{"compound": "(1̄11)-oriented monoclinic HfO₂ with a hydroxylated surface holding 2.3 terminal OH, 2.3 bridged OH and 2.3 H₂O per square nanometre", "system": "surface Hf atom (bonded to 7 O, and to F of the adsorbate; 2.4 Å below the adsorbate-free surface's top heavy atom) beside reacted XeF2 (split into Xe (with no bond to the surface) and 2 × F (on Hf)), surface coverage 0.76 nm⁻²", "method": "r²SCAN ΔSCF on r²SCAN+rVV10 geometries", "remark": "its lab check passed, but had no case like this; other products may be lower; less sure for a transition metal in a compound", "core-level Hf 4f7/2 binding-energy shift (relative to the substrate's own line) [eV]": 0.52, "initial-state part of the Hf 4f7/2 shift (relative to the substrate's own line) [eV]": 0.43, "final-state (screening) part of the Hf 4f7/2 shift (relative to the substrate's own line) [eV]": 0.09}
{"compound": "amorphous In-Ga-O with In:Ga = 2:1", "system": "In atom (bonded to 6 O; 2.73 Å from the defect) at interstitial H (charge -1; as a hydroxyl; nearest metals In at 2.5 Å, In at 2.6 Å, In at 2.7 Å, Ga at 2.8 Å and Ga at 3.1 Å)", "method": "LAK on r²SCAN geometries", "remark": "such values missed their lab check, which had only other elements; a learned potential made the glass; metals trap two of the electrons, and in HSE06 such forms are almost never as stable as charge +1; includes a lasting rearrangement of the glass", "quadrupole coupling C_Q of ¹¹⁵In [MHz]": 199}
{"compound": "(101) face of alpha-cristobalite SiO₂ carrying 4.9 hydroxyls per square nanometre as single silanols", "system": "Si atom (in C6H18Cl2GeSbSi2; bonded to 3 C and Sb; one of 2 alike) of the adsorbed product of the step O-GeCl3* + Sb(SiMe3)3 → O-GeCl2(Sb(SiMe3)2)* + SiMe3Cl (earlier: GeCl4 binds at O-H and loses Cl as HCl), surface coverage 0.61 nm⁻²", "method": "HSE06 ΔSCF on r²SCAN+rVV10 geometries", "remark": "not checked against measurements; the product may have lower forms; less sure, as electrons probably drifted into a level that the hole pulls down", "core-level Si 2p3/2 binding-energy shift (relative to Si bonded to 3 C and Sb in gaseous Sb(SiMe3)3) [eV]": 0.32}
{"compound": "amorphous Ga-Zn-O with Ga:Zn = 1:5", "system": "O atom (bonded to 4 Zn; 3.32 Å from the defect) at an O vacancy holding one H (charge -1; as H on metal; the missing O was bonded to 5 Zn; nearest metals Zn at 2.0 Å, Zn at 2.0 Å, Zn at 2.2 Å, Zn at 2.4 Å and Zn at 2.5 Å)", "method": "r2SCAN", "remark": "such values missed their lab check; a learned potential made the glass; it may ionize in a larger cell; metals trap two of the electrons, and in HSE06 such forms are almost never as stable as charge +1", "quadrupole coupling C_Q of ¹⁷O [MHz]": 3.44, "field-gradient asymmetry η": 0.22}
{"compound": "adsorbate-free Co(0001)", "system": "N atom (bonded to N, and to Co of the surface) of intact adsorbed N2, surface coverage 1.19 nm⁻²", "method": "r²SCAN ΔSCF on r²SCAN+rVV10 geometries", "core-level N 1s binding energy (from the Fermi level, calibrated to one measured line) [eV]": 400.11}
{"compound": "Ta₂N", "space_group": "P3̄1m, no. 162", "system": "Pᵢ migration, kick-out configuration with P in place of N at the energy minimum, transport in the fastest direction, lying within the (001) plane", "method": "r²SCAN+rVV10 + harmonic transition-state theory on rescaled r²SCAN geometries and vibrations", "remark": "not checked against measurements; the lowest interstitial has a host atom off its site, which may take a high barrier to reach; in the undisturbed crystal it would dissolve less, bind to vacancies more strongly and perhaps move faster; one saddle of the network is mostly a move of host atoms, with an assumed prefactor; reaching this path from the most stable site may cost more", "log10 of the diffusivity in m²/s (100 °C)": -41.9, "log10 of the diffusivity in m²/s (400 °C)": -26.2, "log10 of the diffusivity in m²/s (800 °C)": -18.9, "activation energy of diffusion (Arrhenius slope at 400 °C) [eV]": 2.60, "log10 of the diffusion prefactor D0 in m²/s (400 °C)": -6.7}
{"compound": "α-AlF₃(011̄2) with a single AlF₃ ad-unit", "system": "ligand transfer F* + SnCl4 → Cl* + SnFCl3, which hands Cl to the added Al atom (originally bonded to 5 F), 1.92 nm² supercell", "method": "transition-state theory on r²SCAN+rVV10", "remark": "this method missed its lab check on barriers; a lower path may exist; the products lie above the transition state", "log10 of the rate of crossing the barrier in s⁻¹ (from the gas at 1 Torr, per free site, 350 °C)": -3.2, "log10 of the rate constant of crossing the barrier in s⁻¹ (from the adsorbed state, 150 °C)": -9.9, "log10 of the rate constant of crossing the barrier in s⁻¹ (from the adsorbed state, 250 °C)": -5.4, "log10 of the rate constant of crossing the barrier in s⁻¹ (from the adsorbed state, 350 °C)": -2.4}
{"compound": "one HCl molecule on free-standing graphene with a six-atom hole (one ring)", "system": "in its physisorption well", "method": "RPBE-D3(0) on r²SCAN+rVV10 geometries", "remark": "the molecule can also react with the sheet", "size of the largest atomic moment that opposes the main one (in its PAW sphere) [μB]": 0.52, "size of the largest atomic moment (in its PAW sphere) [μB]": 0.52}
{"compound": "(0001) surface of β-Si₃N₄ bearing 6.0 NH₂ and 6.0 NH per square nanometer", "system": "band of the C-N stretch of N bonded to C and Mo (mixed with the Mo-N stretch of N bonded to C and Mo; the higher in wavenumber of 2 such; one mode per cell) at the reacting site after the step N-H* + Mo(NtBu)2(NMe2)2 → N-Mo(NtBu)2(NMe2)* + HNMe2, 1.5 nm² surface cell", "method": "rev-vdW-DF2", "remark": "the product may have lower forms", "mean length of the stretching bonds [Å]": 1.442}
{"compound": "amorphous In-Zn-O with In:Zn = 1:5", "system": "Zn atom (bonded to 4 O; to 5 O without the defect; 2.95 Å from the defect) at an O vacancy holding one H (charge -1; as H on metal; the missing O was bonded to 2 In and 1 Zn; nearest metals In at 1.7 Å, Zn at 1.8 Å, In at 2.6 Å, Zn at 2.8 Å and In at 3.0 Å)", "method": "LAK on r²SCAN geometries", "remark": "such values missed their lab check; a learned potential made the glass; it may ionize in a larger cell; metals trap two of the electrons, and in HSE06 such forms are almost never as stable as charge +1", "quadrupole coupling C_Q of ⁶⁷Zn [MHz]": 18.4}
{"compound": "alpha-Al₂O₃", "space_group": "R3̄c, no. 167", "system": "N_O-Ga_Al complex, charge state -1, C1 symmetry", "method": "r2SCAN", "mean distance from N to 2 Al neighbours (for the defect's N) [Å]": 1.850, "net spin moment [μB]": 0}
{"compound": "4H-SiC", "space_group": "P63mc", "system": "F on C's site next to Mg on Si's site, 4H polytype, charge 0, spin 1/2, on the hexagonal site of C and the quasi-cubic site of Si, about C1 symmetry, nucleus: Si with 3 C at 1.85 to 1.86 Å, with the most spin", "method": "HSE06", "remark": "this charge is never the stable one", "net spin on the atom (in its Voronoi cell) [electrons]": 0.446, "net s spin on the atom (in its PAW sphere) [electrons]": 0.037, "net p spin on the atom (in its PAW sphere) [electrons]": 0.183, "net d spin on the atom (in its PAW sphere) [electrons]": 0.003}
{"compound": "selenium-doped BAs (F-43m) with a dopant concentration of 5.7×10²⁰ atoms/cm³ (1.56% of the arsenic replaced)", "system": "neutral dopants on a regular lattice, r2SCAN cell of the dopant-free crystal, SOC off", "method": "r2SCAN", "remark": "not checked against measurements", "number of free electrons per dopant": 1}
{"compound": "ZB GaAs", "system": "Va_As-Zn_Ga complex, M_tot = 0 μ_B at q = +2, M_tot = 1 μ_B at q = +1", "method": "DD-r²SCAN", "remark": "one charge is never the lowest (negative U); such barriers missed their lab check, and real ones can be far lower", "classical capture barrier from the configuration-coordinate curves (hole capture at charge +1) [eV]": 0.00, "Marcus capture barrier (hole capture at charge +1) [eV]": 0.00}
{"compound": "H interstitial in amorphous In-Ga-Zn-O (In:Ga:Zn = 5:1:6)", "system": "realization no. 3 of the 162-atom cell", "method": "DD-PBE0 + transition-state theory with r²SCAN prefactors", "remark": "a learned potential made the glass; the activation energy is too high, to judge by measurements", "log10 of the defect's diffusivity in cm²/s (charge +1, at 100 °C)": -17.8}
{"compound": "amorphous In-Ga-Zn-O (In:Ga:Zn = 1:4:1)", "system": "O atom (neighbours Ga at 1.84 Å (which has 4 O), Ga at 1.87 Å (4 O), Ga at 2.04 Å (6 O)), pristine, quenched model 3", "method": "HSE06 ΔSCF on r²SCAN geometries", "remark": "not checked against measurements; a learned potential made the glass", "core-level O 1s binding-energy shift (relative to its element's mean in the defect-free film) [eV]": -0.01}
{"compound": "reaction Si2Cl6* → 2 SiCl3* on Si-terminated C54-TiSi2(111) precovered with 8.8 Si per nm²", "system": "supercell area of 1.36 nm²", "method": "rev-vdW-DF2", "remark": "this method missed its lab check on clean surfaces' barriers; DFT didn't follow the whole path; the clean surface's value is doubtful", "energy of the transition state less that on the clean surface, both relative to the gas [eV]": 0.15}
{"compound": "the gas-phase insertion NbCl5 + SiHCl → Nb(SiHCl2)Cl4", "method": "ωB97X-D3(BJ)", "remark": "an atom bridges the metal and another atom in the product", "Nb-Cl distance (broken bond, in the product) [Å]": 4.06, "Nb-Cl Mayer bond order (broken bond, in the product)": 0.03, "Nb-Si distance (new bond in the product) [Å]": 2.55, "Nb-Si Mayer bond order (new bond in the product)": 0.91, "Si-Cl distance (new bond in the product) [Å]": 2.04, "Si-Cl Mayer bond order (new bond in the product)": 1.20}
{"compound": "SiOC(CH3)(CHC(CH3)(O)) adsorbed on Co/Si-terminated CoSi2(110)", "method": "RPBE//rev-vdW-DF2", "remark": "the same calculation in rev-vdW-DF2 missed its lab check", "formation energy (against CH4(g), H2O(g), SiH4(g) and H2(g)) [eV]": 5.84}
{"compound": "H-decorated V_O near the interface between SiO₂ and the polar GaN surfaces", "system": "Ga-face (0001) GaN/a-SiO₂ interface 1, 2.5 Å into the SiO₂", "method": "HSE06", "remark": "one site in one model; shallow levels aren't counted; the passivant doesn't stay bonded at the defect; the defect moves or rebonds away from this site", "stable charge with the Fermi level at the VBM of GaN [e]": 3, "stable charge with the Fermi level at the CBM of GaN [e]": -1}
{"compound": "an O vacancy with added F near the interface of amorphous HfO2 on amorphous SiO2", "system": "2.0 Å into the amorphous HfO2 from interface 1", "method": "HSE06", "remark": "one site in one model; the defect moves or rebonds away from this site; a lower structure may be missing; not checked against measurements", "binding energy (positive if bound) relative to interstitial F 4.7 Å into the amorphous HfO2 (Fermi level at the VBM of amorphous HfO2) [eV]": 1.82, "binding energy (positive if bound) relative to interstitial F 4.7 Å into the amorphous HfO2 (Fermi level at mid-gap of amorphous HfO2) [eV]": 1.82}
{"compound": "gaseous Zn(iBu)", "system": "name: isobutylzinc", "method": "binary-encounter-Bethe (BEB) theory on G0W0 levels//ωB97X-D3(BJ)", "remark": "not checked against measurements", "electron-impact ionization rate coefficient (Maxwellian electrons, kT = 2 eV) [m³/s]": 8e-16, "electron-impact ionization rate coefficient (Maxwellian electrons, kT = 3 eV) [m³/s]": 4.6e-15, "electron-impact ionization rate coefficient (Maxwellian electrons, kT = 5 eV) [m³/s]": 2.4e-14, "electron-impact ionization rate coefficient (Maxwellian electrons, kT = 10 eV) [m³/s]": 1.1e-13}
{"compound": "fivefold site of GaF₃(011̄2)", "system": "reaction Ga* + 3 F* + DME(g) → Ga vacancy + GaF3(DME)(g) (DME = 1,2-dimethoxyethane) at a top Ga atom (originally bonded to 5 F), 2.01 nm² supercell", "method": "rev-vdW-DF2//r²SCAN+rVV10", "remark": "not checked against measurements", "overall reaction energy per atom removed [eV]": 2.45}
{"compound": "the gas-phase dissociative ionization e⁻ + NbCl4(OiPr) → NbCl4⁺ + OiPr + 2 e⁻", "method": "B2GP-PLYP-D3(BJ)//ωB97X-D3(BJ)", "remark": "not checked against measurements", "thermochemical threshold energy at 0 K [eV]": 11.28}
{"compound": "reaction Ru(MeCp)2* → Ru(cyclo[C(CH2)CHCHCHCH])(MeCp)* + H* on Ru(0001) precovered with 7.5 CO per nm²", "system": "supercell area of 1.59 nm²", "method": "harmonic transition-state theory on RPBE//rev-vdW-DF2", "remark": "may be too fast, as any rise to the separated fragments isn't counted; the reactant is unbound in this method, so this means little", "log10 of the forward rate constant in s⁻¹ (200 °C)": 8.8, "log10 of the forward rate constant in s⁻¹ (300 °C)": 9.4, "log10 of the forward rate constant in s⁻¹ (400 °C)": 9.9}
{"compound": "amorphous In-Zn-O with In:Zn = 1:3", "system": "O atom (bonded to 1 In and 3 Zn; 3.08 Å from the defect) at an O vacancy with one H 2.5 Å away (charge -1; as H on metal; the missing O was bonded to 1 In and 3 Zn; the metals nearest to the vacant site are Zn at 1.5 Å, Zn at 1.7 Å, In at 2.1 Å, Zn at 2.1 Å and Zn at 3.1 Å)", "method": "HSE06 on r²SCAN geometries", "remark": "such values missed their lab check; a learned potential made the glass; it may ionize in a larger cell; metals trap two of the electrons, and in HSE06 such forms are almost never as stable as charge +1", "quadrupole coupling C_Q of ¹⁷O [MHz]": -2.15}
{"compound": "ligand-exchange intermediate for NbH₂Cl₃(g) + BH₃(g) → NbH₃Cl₂(g) + BH₂Cl(g)", "system": "total spin 0, having both the existing and the new bonds", "method": "ωB97X-D3(BJ)", "Nb-Cl distance (bond that the reaction breaks) [Å]": 2.48, "Nb-Cl Mayer bond order (bond that the reaction breaks)": 0.52, "B-H distance (bond that the reaction breaks) [Å]": 1.27, "B-H Mayer bond order (bond that the reaction breaks)": 0.67, "Nb-H distance (bond that the reaction forms) [Å]": 1.97, "Nb-H Mayer bond order (bond that the reaction forms)": 0.29}
{"compound": "InAl3P4", "space_group": "P-43m", "system": "La on In's site, an ordered alloy", "method": "DD-RSH-CAM", "emission width at 300 K (electron capture at charge +1) [eV]": 0.31}
{"compound": "adsorbate-free Mo(110)", "system": "surface Mo atom (bonded to 10 Mo, and to C of the adsorbate; 0.1 Å above the adsorbate-free surface's top heavy atom; one of 2 alike) beside intact adsorbed C2H2, surface coverage 0.89 nm⁻²", "method": "r²SCAN on r²SCAN+rVV10 geometries", "Bader charge of Mo (ground state) [e]": 0.28, "Bader charge of Mo (with the core hole, counting its charge) [e]": -0.19}
{"compound": "In 4-mer on clean Ge(100) reconstructed p(2×2) with buckled dimers", "system": "putative global minimum, unreacted with the surface", "method": "rev-vdW-DF2", "remark": "the same calculation in r2SCAN+rVV10 missed its lab check", "binding energy per atom against isolated adatoms (positive if bound) [eV]": 0.11, "binding energy per atom against free atoms (positive if bound) [eV]": 2.55, "energy to split into adsorbed clusters of 2 and 2 atoms [eV]": 0.06}
{"compound": "wurtzite GaN", "system": "Nᵢ-B_Ga complex, charge -1, Cs symmetry, local vibrational mode: the 7th highest of 10, mostly of atoms other than the defect's B and N, in a phonon gap", "method": "r2SCAN", "share of the mode's kinetic energy (on an N 1.70 Å from the defect's B)": 0.37, "share of the mode's kinetic energy (on an N 1.69 Å from the defect's B)": 0.36, "share of the mode's kinetic energy (on the defect's B)": 0.06, "share of the mode's kinetic energy (on the defect's N)": 0.02}
{"compound": "monoclinic Ga₂O₃", "system": "Zn_Ga-C_O complex, charge +3, on the O site with 3 Ga at 1.84 to 1.94 Å and the Ga site with 4 O at 1.84 to 1.87 Å, atom: C with 3 O at 1.28 to 1.31 Å, part of the defect", "method": "r²SCAN ΔSCF", "remark": "such values missed their lab check", "initial-state part of the C 1s shift (relative to interstitial C at charge +4) [eV]": -0.77}